With ωB97X-D3(BJ), we obtain for an intermediate in the gas-phase ligand-exchange reaction MoF6 + AlH3 → MoHF5 + AlH2F (singlet, with both the old and the new bonds) a Mo-F internuclear distance for the bond broken in going from reactants to products of 2.20 Å, a Mo-F Mayer bond order (bond broken by the reaction) of 0.33, an Al-H internuclear distance for the bond broken in going from reactants to products of 1.83 Å, an Al-H Mayer bond order (bond broken by the reaction) of 0.24, a separation of the molybdenum and hydrogen atoms between which the reaction forms a bond of 1.75 Å and a Mayer bond order of the Mo–H bond formed in the reaction of 0.69.
Calculations on substitutional hydrogen on an oxygen site, H_O, in amorphous indium gallium zinc oxide (In:Ga:Zn = 4:1:1) (mean over sites) with r²SCAN (remark: a learned potential made the glass; not checked against measurements; in r2SCAN it would probably ionise first at some sites) yield a lowest saddle-point energy relative to the metal-bound H state for a single hop to a hydroxyl, q = +1 of 1.16 eV and a min. hopping barrier (single hop), H moving among metals, charge state +1 of 1.55 eV.
Calculations on an unsupported (-111) nanosheet comprising 5 cationic layers of m-HfO2 (P21/c) (with 4 × (O added as a peroxide) on each face per 44 Å² cell) with r2SCAN on r2SCAN+rVV10 geometries (remark: not checked against measurements) yield a surface energy per unit area (mean of both faces, relative to the crystal and free O2 at 0 K) of 2.31 J m⁻², an energy with respect to the bulk monoclinic (P21/c) phase and isolated O2 at 0 K of 627.8 meV per cation, an energy change on O2 uptake by the bare film to form peroxide, per oxygen atom added (negative if favored) of 0.711 eV and an abs(E_vac(top face) − E_vac(bottom face)) of 0.00 eV.
With LAK on r2SCAN geometries, we obtain for an O atom (bonded to 2 In and 2 Zn; 3.21 Å from the defect) at an O vacancy (charge 0; the missing O was bonded to 4 In; nearest metals In at 1.7 Å, In at 1.8 Å, In at 2.5 Å, Zn at 2.9 Å and In at 2.9 Å) in amorphous ternary oxide containing indium and zinc in a mole ratio of 1 to 2 (remark: such values missed their lab check; a learned potential made the glass; includes a lasting rearrangement of the glass) a C_Q(¹⁷O) of 2.20 MHz.